Simulation summary

We ran r2SCAN molecular dynamics on the recoil ejection of SiCl from the surface of β-Si3N4(0001) with 6.0 NH2 and 6.0 NH per nm², then modified (NH2 replaced by Cl: 0.7 per nm²) (E_recoil = 37.37 eV applied to SiCl as a whole along the outward surface normal, 3 Si-N surface bonds, Si 2.30 Å below the topmost atom, 1.50 nm² cell, 0 K, single trajectory, desorbing fragment = kicked atoms and any ligands dragged along, minus those lost) and found that its force pulling the departing fragment back at t = 39.71 fs is 3.56 eV/Å, its force pulling the departing fragment back at t = 46.35 fs is 2.89 eV/Å, its force pulling the departing fragment back at t = 54.13 fs is 1.99 eV/Å and its force pulling the departing fragment back at t = 96.87 fs is 0.12 eV/Å. We ran r2SCAN molecular dynamics on the recoil ejection of MoH from the surface of pristine Mo(110) after an uptake of 21.5 H atoms nm⁻² (MoH kicked as a unit along the outward surface normal, shared ligands included, 10 Mo-Mo, 3 Mo-H and 1 H-Mo surface bonds, Mo 1.17 Å below the topmost atom, 0.84 nm² supercell, T = 0 K, one 10.29 eV recoil trajectory, fragment taken as the kicked atoms with whatever ligands clung to them, less any lost) and found that its force pulling the departing fragment back at t = 111.9 fs is 2.31 eV/Å, its force pulling the departing fragment back at t = 145.61 fs is 0.03 eV/Å and its force pulling the departing fragment back at t = 187.99 fs is 0.50 eV/Å.